DFT results

Compound & Case & Method & Remark & Result \\
\hline
vacuum-separated ZrO₂ (101) slab containing 8 cation planes and constructed from the non-centrosymmetric orthorhombic structure (space group Pca2_1) & polar axis c, with 5 H2O taken up on each face per 37 Å² cell & one-shot HSE06 on r2SCAN+rVV10 orbitals and geometries & not checked against measurements; includes the effect of the field from its faces' net charge; it may have no barrier to the lower form; only metastable & slab energy in excess of the bulk crystal and free H₂O at 0 K, divided by the total area of both surfaces -0.336 J/m²; E_rel w.r.t. monoclinic P21/c bulk and H₂O(g) at 0 K -35.0 meV per cation \\
(0001)-cut slab of B4 (wurtzite, P63mc) AlN with 10 cationic layers and vacuum on both sides & bare & r2SCAN+rVV10 & not checked against measurements; unsure, as the film's gap is nearly or fully closed in r2SCAN+rVV10; includes the effect of the field from its faces' net charge & surface excess energy per unit area relative to the parent crystal, averaged over both sides 4.149 J/m²; energy referenced to the bulk hexagonal wurtzite (P63mc) crystal 431.6 meV per cation \\
unsupported 6-cation-layer HfO₂ (110) slab cleaved from the tetragonal P42/nmc phase & indexed on a 3.6 × 3.6 × 5.2 Å cell, with 2 NH3 taken up on each face per 26 Å² cell & HSE06 on r2SCAN+rVV10 geometries & not checked against measurements; the film left that phase as it relaxed, and what it became depends on the search; the phase may yet survive in DFT & slab energy in excess of the bulk crystal and free NH₃ at 0 K, divided by the total area of both surfaces 0.321 J/m²; E_rel w.r.t. monoclinic P21/c bulk and NH₃(g) at 0 K 241.4 meV per cation \\
a free-standing (110) film of 2 cation layers cut from tetragonal (P42/nmc) Hf0.5Zr0.5O2 & indexed on a 3.6 × 3.6 × 5.2 Å cell, Hf and Zr in alternate planes, in-plane lattice relaxed, with areas as cut, bare, held to its symmetry & r2SCAN on r2SCAN+rVV10 geometries & not checked against measurements; the film left that phase as it relaxed, and what it became depends on the search & surface excess energy per unit area relative to the parent crystal, averaged over both sides 2.796 J/m²; E_rel (reference: bulk monoclinic P21/c) 2402.3 meV per cation; vacuum-level difference ΔE_vac between the two sides (absolute value) 0.00 eV \\
(0001)-cut slab of B4 (wurtzite, P63mc) ZnO with 4 cationic layers and vacuum on both sides & bare, faces named by its polarization as cut & r2SCAN+rVV10 & not checked against measurements; the film left that phase as it relaxed, and what it became depends on the search & surface excess energy per unit area relative to the parent crystal, averaged over both sides 1.408 J/m²; energy referenced to the bulk hexagonal wurtzite (P63mc) crystal 397.2 meV per cation; vacuum-level shift on going from the negatively to the positively polarised face 0.00 eV \\